Simulation summary

the gas-phase dissociation Ta(NtBu)H3 → Ta(NtBu)H2 + H was studied in PBE0-D3(BJ)//ωB97X-D3(BJ) (remark: not checked against measurements), where its bond dissociation energy at 0 K equals 3.29 eV. Within B2GP-PLYP-D3(BJ)//ωB97X-D3(BJ), the electron-impact fragmentation of YCl$_{2}$(NCO) gas into the positive ion YCl$_{2}$⁺ and the negative ion NCO⁻ (remark: not checked against measurements) is found to have a thermochemical threshold energy at 0 K of 8.41 eV. Within r2SCAN+rVV10, the etch step (*O)3Si(CH3) + HF(g) + HF(g) → (*O)3SiF + CH4(g) + HF(g) (HF replacing CH3, with a second HF as the proton's relay) on amorphous SiO$_{2}$ surface bearing 4.1 Si-CH$_{3}$ groups per square nanometer (Si center with bond distances of 1.62, 1.64 and 1.67 Å to O and 1.85 Å to C before reaction, 1.85 Å bond cleaved, 1.45 nm² simulation cell) (remark: one patch of a glass that a learned potential made; one site of one small amorphous model) is found to have a Si-F distance at the transition state (a bond that the reaction forms) of 1.94 Å, a F-H distance at the transition state (a bond that the reaction forms) of 1.14 Å, a C-H distance at the transition state (a bond that the reaction forms) of 1.32 Å, a F-H distance at the transition state (a bond that the reaction breaks, shorter of two) of 1.15 Å, a F-H distance at the transition state (a bond that the reaction breaks, longer of two) of 1.23 Å and a Si-C distance at the transition state (a bond that the reaction breaks) of 2.08 Å. Within r2SCAN+rVV10//rev-vdW-DF2, the Si(CH$_{3}$)(OC(CH$_{3}$)(CHC(CH$_{3}$)(O)))/Ni(111) adsorption system (remark: the same calculation in rev-vdW-DF2 missed its lab check) is found to have a formation energy (against CH4(g), SiH4(g), H2O(g) and H2(g)) of 3.08 eV. Within r2SCAN+rVV10, tin cluster (n = 5) on a graphene support (lowest-energy isomer identified, without surface reaction) (remark: this method missed its lab check) is found to have a binding energy per atom against isolated adatoms (positive if bound) of 2.13 eV, an energy to detach one atom as an isolated adatom of 2.67 eV, a binding energy per atom against free atoms (positive if bound) of 2.59 eV and an energy to split into adsorbed clusters of 3 and 2 atoms of 3.89 eV. LaFe4P12 in Im-3 (r2SCAN structure) was studied in PBEsol + Boltzmann transport with a constant mean free path (remark: not checked against measurements), where its transverse orbital magnetoresistance Δρ/ρ (averaged over three axes, with field times mean free path at 100 T nm) equals 0.95 %, its transverse orbital magnetoresistance Δρ/ρ (averaged over three axes, with field times mean free path at 1000 T nm) equals 34 %, its longitudinal orbital magnetoresistance Δρ/ρ (averaged over three axes, with field times mean free path at 100 T nm) equals 0.49 % and its longitudinal orbital magnetoresistance Δρ/ρ (averaged over three axes, with field times mean free path at 1000 T nm) equals 13 %. Within PBE0-D3(BJ)//ωB97X-D3(BJ), the gas-phase dissociation SiMe2(OMe) → SiMe(OMe) + CH3 (remark: not checked against measurements) is found to have a bond dissociation energy at 0 K of 2.33 eV. Ce$_{Al}$ in wurtzite AlN (defects of charge +1, no scattering by free electrons or holes, mean over crystal directions) was studied in r2SCAN + T-matrix and Boltzmann transport (remark: this method missed its lab check on dopants that give free carriers; the defect's scattering is probably a little low), where its threshold defect concentration (lowering the lattice thermal conductivity at 300 K by 10%) equals 1.5e+18 cm⁻³ and its threshold defect concentration (lowering the lattice thermal conductivity at 300 K by 50%) equals 3.6e+19 cm⁻³. Within r2SCAN-D4//ωB97X-D3(BJ), the gas-phase ion-pair dissociation e⁻ + YH$_{2}$ → YH⁺ + H⁻ + e⁻ (remark: not checked against measurements) is found to have a thermochemical threshold energy at 0 K of 8.33 eV. Within r2SCAN+rVV10, a free-standing Hf$_{0.5}$Zr$_{0.5}$O$_{2}$ slab (parent phase: polar orthorhombic Pca21, orientation: (101), cation layers: 12) (P along c, Hf and Zr ordered on alternate planes, 1×2 in-plane supercell, transfer of 1 O²⁻ per 74 Å² from the negative side to the positive side) (remark: not checked against measurements) is found to have a mean bond length in cation layer 1 (counted from the polarization's positive face) of 2.046 Å, a mean bond length in cation layer 2 (counted from the polarization's positive face) of 2.125 Å, a mean bond length in cation layer 3 (counted from the polarization's positive face) of 2.139 Å, a mean bond length in cation layer 4 (counted from the polarization's positive face) of 2.140 Å, a mean bond length in cation layer 5 (counted from the polarization's positive face) of 2.140 Å and a mean bond length in cation layer 6 (counted from the polarization's positive face) of 2.139 Å. the reaction CuCl* + Al* → AlCl* + Cu* on Al-terminated θ-CuAl2(001) was studied in rev-vdW-DF2 (remark: the saddle is only one stage's, and another may be higher; DFT didn't follow the whole path), where its Cu-Cl distance in the transition state (breaking bond) equals 3.22 Å, its Cl-Al distance in the transition state (forming bond) equals 2.20 Å, its magnitude of the transition state's imaginary frequency (rigid slab) equals 39 cm-1, its net Bader charge on the adsorbate in the transition state equals -0.85 e and its zero-point correction to the forward barrier equals -0.01 eV. Within r2SCAN + Boltzmann transport with a constant mean free path, Na2Li5Sn4 in R-3m (r2SCAN structure) (remark: this method missed its lab check; so anisotropic that a polycrystal's value can lie far from the mean; numerically unsure, as it hardly conducts in one direction) is found to have an apparent carrier density from the size of the mean Hall coefficient at 295 K of 2.76 ×10²² cm⁻³. amorphous indium gallium oxide (2:1 In:Ga) with one O replaced by Cl (charge -1, as a chloride ion, with two electrons trapped near it, with Cl bonded to In at 2.45 Å, In at 2.57 Å, Ga at 2.68 Å) was studied in r2SCAN (remark: a learned potential made the glass; in a larger cell the conduction band may take its electrons), where its highest harmonic wavenumber of the defect's atoms, with the host held equals 295 cm-1 and its Bader charge of that Cl equals -0.65 e. Within LAK on r2SCAN geometries, an O atom (bonded to 2 In and 2 Zn; 3.70 Å from the defect) at an O vacancy holding two H (charge 0; as two H on metals; the missing O was bonded to 3 In and 1 Zn; nearest metals Zn at 2.1 Å, In at 2.2 Å, In at 2.3 Å, In at 2.5 Å and Zn at 3.1 Å) in amorphous In-Ga-Zn oxide (In:Ga:Zn = 4:2:3) (remark: such values missed their lab check; a learned potential made the glass) is found to have a quadrupole coupling C_Q of ¹⁷O of 3.05 MHz. Within DD-PBE0, amorphous In-Ti-O (In:Ti = 5:1) (remark: a learned potential made the glass; not checked against measurements) is found to have an electronic dielectric constant of 4.17. Within RPBE//rev-vdW-DF2, the decomposition of adsorbed SiH$_{2}$N(C(CH$_{3}$)(NCH$_{3}$))(CH$_{3}$) to adsorbed SiHN(C(CH$_{3}$)(NCH$_{3}$))(CH$_{3}$) and adsorbed H over Ru(10$\bar{1}$5) (remark: not checked against measurements) is found to have a reaction energy (each species adsorbed separately) of -0.57 eV. Within r2SCAN+rVV10, EtSH adsorbed on amorphous HfO2 with 6.7 OH per nm² (undissociated, 0.84 molecules/nm²) (remark: one small patch, and a learned potential made the glass) is found to have a deformation energy of the surface of 0.13 eV, a deformation energy of the adsorbate of 0.04 eV, an interaction energy of the deformed adsorbate and surface of -1.13 eV and a nonlocal dispersion term of the adsorption energy of -0.42 eV. Within RPBE//rev-vdW-DF2, the reaction SiN(C(CH3)(NCH3))(CH3)* → Me-amd* + Si* on Ni-terminated δ-Ni2Si(100) (axes b < a < c) (Me-amd: N,N'-dimethylacetamidinate) (remark: not checked against measurements; the surface itself rearranges) is found to have a reaction energy (each species adsorbed separately) of 0.40 eV. Within r2SCAN, Se$_{O}$ in ZnGaInO$_{4}$ in P2/m, #10 (no cation disorder, O site with first shell of 1 Ga + 3 In at mean distance 2.15 Å, net spin moment 0 μB in charge state +4 and 1 μB in charge state +3) (remark: it has rearranged away from the named sites; one charge is never the lowest (negative U); an unsure charge correction; this method missed its lab check) is found to have a transition level above valence band (+4/+3) of 0.58 eV and a transition level below conduction band (+4/+3) of 1.21 eV. Within r2SCAN, Cu at the coincidence interface of Ir(111) with N-terminated TiN(111) (one solute atom per 1.02 nm², matched at 16:13 surface cells, rotated by 13.9°, TiN strained by 0.8% and 0.8%) (remark: this method missed its lab check; an idealized interface, with no sites tried inside the TiN) is found to have a Rice-Wang change in the work of separation per solute atom (negative if embrittling) (solute on the TiN fracture surface) of 0.54 eV and a change in the work of separation per area (solute on the TiN fracture surface) of 0.08 J/m². polar Pca2₁ HfO$_{2}$ containing Sc on 12.5% of cation sites together with compensating O-site vacancies on 3.12% of O sites (one Hf$_{28}$Sc$_{4}$O$_{62}$ quasi-random supercell as a single-domain (111) film, equibiaxial strain of -2%, Voigt axes set with 1 on the long axis and 3 on the polarization vector counted from the fluorite structure) was studied in r2SCAN+rVV10 (remark: not checked against measurements), where its piezoelectric constant d33,f of a clamped film (along its normal) equals -3.49 pm/V. Within r2SCAN molecular dynamics, the recoil ejection of Cl from the surface of chlorine-terminated silicon (100) in the 2×1 reconstruction (one Cl at each end of every dimer) (outermost Cl coordinated to 1 Si of the surface, one run after a 5.107 eV kick straight out along the normal, lateral cell area 1.18 nm², 0 K) is found to have a gain in potential energy (at 10.14 fs) of 0.96 eV, a gain in potential energy (at 22.52 fs) of 2.16 eV, a gain in potential energy (at 38.04 fs) of 3.20 eV, a gain in potential energy (at 58.66 fs) of 4.00 eV and a gain in potential energy (at 82.51 fs) of 4.24 eV. Within B3LYP-D4/C-PCM, the third transition state in the aqueous cleavage of the Si-O bond of Si(OH)3-OH by water (3 further explicit waters, in pure water, associative path; at this point: 2 H transfers) is found to have a Si-O distance (bond to the leaving group) of 1.799 Å and a magnitude of the imaginary frequency of 671 cm-1. polar orthorhombic (Pca21) Hf0.5Zr0.5O2 with Lu on 6.25% of the cation sites and compensating vacancies on 1.56% of the O sites ((001) film at 0% biaxial strain, one quasi-random Hf15Zr15Lu2O63 cell, single domain, axis 1 the long one and 3 along the polarization as counted from fluorite) was studied in r2SCAN (remark: not checked against measurements), where its elastic constant C11 equals 359 GPa, its elastic constant C22 equals 388 GPa, its elastic constant C33 equals 388 GPa, its elastic constant C23 equals 129 GPa, its elastic constant C13 equals 110 GPa and its elastic constant C12 equals 142 GPa. An H atom (no metal; nearest O at 2.62 and 2.70 Å; H at 0.746 Å) at an O vacancy holding two H (charge +1; as H2; the missing O was bonded to 3 Ga; nearest metals Ga at 1.7 Å, Ga at 2.6 Å, Ga at 2.8 Å, Ga at 2.9 Å and Ga at 3.4 Å) in amorphous Ga-Zn-O with Ga:Zn = 5:1 was studied in r2SCAN (remark: not checked against measurements; a learned potential made the glass; this form is never the stable one in HSE06), where its isotropic ¹H hyperfine coupling equals 12 MHz, its principal ¹H hyperfine value (smallest in size) equals 10.1 MHz, its principal ¹H hyperfine value (middle in size) equals 10.8 MHz and its principal ¹H hyperfine value (largest in size) equals 15.0 MHz. Within PBEsol, Cd$_{Ta}$ in bcc Ta (remark: this method missed its lab check) is found to have a change in formation energy at a hydrostatic volume change of -1.5% of 29 meV, a change in formation energy at a hydrostatic volume change of +1.5% of -32 meV, a change in formation energy at -2% biaxial strain in the (110) plane of 31 meV, a change in formation energy at +2% biaxial strain in the (110) plane of -43 meV, a change in formation energy at -1% strain under uniaxial stress along [100] of 4 meV and a change in formation energy at +1% strain under uniaxial stress along [100] of -7 meV. Within HSE06, Pt$_{Zr}$ in ZrO$_{2}$ in Pca2$_{1}$, #29 (μ$_{i}$ = μ$_{i}$(pure element) for every species) (remark: a hybrid suits this metal reservoir poorly; not checked against measurements) is found to have a formation energy with Fermi level at valence band top (charge -4) of 24.27 eV. a vacancy of N at the 180° domain wall on (10-10) in wurtzite GaN (the zigzag inversion boundary IDB*, charge +3, one defect per 99 Å² of wall, wall moving held flat) was studied in PBEsol on r2SCAN+rVV10 geometries (remark: not checked against measurements), where its barrier for the same area of wall without the defect equals 3.305 eV. Within harmonic transition-state theory on optB88-vdW//rev-vdW-DF2, the bond scission of adsorbed MoHOF$_{3}$ that gives MoOF$_{3}$* and H* on molybdenum (110) (remark: the same calculation in rev-vdW-DF2 missed its lab check on barriers) is found to have a log10 of the forward rate constant in s⁻¹ (200 °C) of 11.1, a log10 of the forward rate constant in s⁻¹ (300 °C) of 11.5, a log10 of the forward rate constant in s⁻¹ (400 °C) of 11.8 and a log10 of the backward rate constant in s⁻¹ (300 °C, per site at unit coverages) of 5.2. Within PBEsol on r2SCAN geometries, interstitial Sc in amorphous InGaZnO$_{4}$ (midgap Fermi level) (remark: not checked against measurements; a learned potential made the glass) is found to have a most stable charge state of 3 e. Within RPBE, an N dangling bond (backed by three Ga) near the interface of HfO$_{2}$ on GaN(0001) (1.1 Å into the GaN from interface 2, the N face, (000-1), of GaN against HfO2, total charge 0, reaction: N• + H2 → N-H + H) (remark: one path at one site in one model; the released atom ends up bonded, not free; not checked against measurements) is found to have an energy of the final state relative to the neutral dangling bond alone and H2 in the gas of 0.26 eV and a reaction energy from separated reactants to separated products of 0.27 eV. Within r2SCAN, an isolated [110] wire in vacuum, 1.52 nm in diameter, of AlRh in Pm$\bar{3}$m, #221 (wire stoichiometry Al$_{29}$Rh$_{29}$, 58 atoms in the 1D unit cell) (remark: magnetic here, unlike the bulk, perhaps spuriously; its moments gain little, and may vanish with more k-points) is found to have a density of states at the Fermi level of 0.235 states/(eV atom).